First-principles data

Zr2TiGa [P4/mmm, tetragonal] by HSE06 hybrid DFT → calculated E_gap 0.00 eV
CuAu-ordered GaAlN2, under +3.38% shear between [100] and [001] by r2SCAN meta-GGA → calculated min. direct gap 3.287 eV